Calculated properties

At the r²SCAN level, ReTc3O (P-3m1) shows an enthalpy of formation of -0.48 eV/atom.

At the r2SCAN+rVV10 level, KNaAgSbS4 (I-4) shows a crystallographic density Dx of 3.40 g/cc, an energy above the convex hull of competing phases of 10 meV atom⁻¹ and a cohesive energy of 3.28 eV/atom.

At the r2SCAN+U level, AcNiF6 (P-1) shows a shear modulus of 39 GPa and a Young's modulus E of 99 GPa.

At the HSE06 level, La3YSi4O14 (P1) shows a computed Eg^dir of 6.79 eV.

At the r2SCAN+U+rVV10 level, Ni6V2Mo2O17 (R32) shows a largest atom-resolved magnetic moment of 1.68 Bohr magnetons, a volume magnetization μ0M of 0.00 T and an energy advantage of parallel spin alignment over the best alternative arrangement of -16.4 meV per magnetic atom.

At the PBEsol level, the (110) surface of L12 Pt3Sn (Pm-3m) shows a surface energy per unit area of 1.77 J m⁻².

According to HSE06, CaMg2P2 (P-3m1) has a computed Eg^dir of 3.19 eV, a crystallographic density Dx of 2.32 g/cc and an energy above the convex hull of competing phases of -108 meV atom⁻¹.

According to r²SCAN, the Hf5In2B8 (0001) surface (P-6m2) has a work function of 3.99 eV.

According to r2SCAN+rVV10, Bi31MoAs16S31Cl (Pm) has a shear modulus of 22 GPa and a Young's modulus E of 55 GPa.

At the r2SCAN+rVV10 level, MoRe2As7 (I4/mmm) shows a shear modulus of 120 GPa and a Young's modulus E of 292 GPa.

At the r²SCAN level, Ti2CuZnGe2 (Pmn21) shows an enthalpy of formation of -0.41 eV/atom.

At the r²SCAN level, LiTaNb2 (Cmme) shows a shear modulus of 21 GPa and a Young's modulus E of 58 GPa.

According to r2SCAN+rVV10, CsIn4As3S2 (P-4m2) has an enthalpy of formation of -0.66 eV/atom.

At the r²SCAN level, the Sc3CoGa2 (110) surface (P4/mmm) shows a work function of 3.95 eV.

According to r²SCAN, the Ba3SnSeS3 (21-31) surface (R3m) has a surface energy per unit area of 0.39 J m⁻².

At the band alignment in G0W0 (on r2SCAN's bands) level, the (110) surface of Ba3WO6 (Fm-3m) (remark: the crystal distorts in a learned potential) shows an IP (G0W0, most stable surface) of 6.32 eV and a one-shot GW electron affinity at the most stable facet of 1.81 eV.